P6/mmm NbAu2(10-11) on P41212 SiO2(100)
functional: r2SCAN+rVV10
closest atomic contact across the interface: 1.90 angstrom

P-4m2 AlGaAs2(100) [zincblende (110)] on P-3m1 CaMg2Sb2(0001)
functional: r2SCAN+rVV10
work of interfacial separation: 0.81 J/m^2
closest atomic contact across the interface: 2.55 angstrom
potential step due to the interface dipole: 1.10 eV

film of monoclinic V$_2$O$_5$(001) on tetragonal ScVO$_4$(100)
functional: r2SCAN+rVV10 with HSE06 band edges
VBO (V$_2$O$_5$ relative to ScVO$_4$): -1.69 eV
CBO (V$_2$O$_5$ relative to ScVO$_4$): -3.00 eV

Sn-doped MoSi$_2$(001)/Si(110) interface (Sn on Si site), 1.59×10¹⁴/cm²
functional: HSE06
remark: an idealized interface; the same calculation in r2SCAN failed its lab check
change in n-type Schottky barrier height (doped − undoped): -0.08 eV

interface between a-Y$_{0.9}$Ti$_{0.1}$O$_{1.55}$ and GaN
functional: r²SCAN
remark: a learned potential made the glass
dielectric layer mass density: 4.895 g/cm^3
ion-clamped dielectric constant of the insulator: 3.899

rhombohedral RbLaO$_2$(10-14) on cubic SiGe(110)
functional: r2SCAN+rVV10
work of interfacial separation: 0.86 J/m^2
closest atomic contact across the interface: 1.62 angstrom
potential step due to the interface dipole: -2.40 eV

OsB$_2$ on top of Si(111)
functional: r²SCAN
interface energy E$_{int}$: 1.28 J/m^2

Si0.5Ge0.5/Si0.875Ge0.125 on Si0.5Ge0.5(001)
functional: HSE06+SOC
CBO (Si$_{0.875}$Ge$_{0.125}$ relative to Si$_{0.5}$Ge$_{0.5}$): -0.341 eV
VBO (Si$_{0.5}$Ge$_{0.5}$ relative to Si$_{0.875}$Ge$_{0.125}$): 0.205 eV
theoretical E$_g$(Si$_{0.5}$Ge$_{0.5}$): 0.968 eV
theoretical E$_g$(Si$_{0.875}$Ge$_{0.125}$): 0.833 eV

rhombohedral Ga$_2$O$_3$(0001) on fcc Pt(111)
functional: r2SCAN+rVV10
remark: this method missed its lab check
total (electronic + ionic) dielectric constant of the film's bulk phase along the interface normal: 17.9
bulk electronic dielectric constant of the film material normal to the interface: 3.95

ReSi on top of Si(111), with segregated Zn
functional: r²SCAN
interface energy E$_{int}$: 0.91 J/m^2

RhGe on top of ZnO(0001)
functional: r2SCAN with HSE06 band edges
remark: this method failed its lab check
E$_c$ − E$_F$ at the interface: -0.09 eV
E$_F$ − E$_v$ at the interface: 2.59 eV

B in place of Si at the interface of ZrSi(001) on Si(111), 1.95×10¹⁴ per cm²
functional: r²SCAN
remark: a nearly equal site gives another shift; the contact is strongly strained; a lone dopant may differ; an idealized interface; this method failed its lab check
energy on the substitutional site in the interior of Si relative to the main interface site: 0.69 eV
energy for Si-site substitution in the sixth atomic plane of Si with respect to the main interfacial site: 0.54 eV
energy for Si-site substitution in the third atomic layer of Si with respect to the main interfacial site: 0.32 eV
dopant energy on the Si lattice site in the second Si atomic layer from the interface, relative to the primary interface site: 0.00 eV
relative energy E$_{rel}$ on a lattice site in the 1st atomic plane of Si (main interface site taken as zero): 0.14 eV
energy change on moving the impurity from the main interface site to the Si site in the first atomic layer of ZrSi: 0.03 eV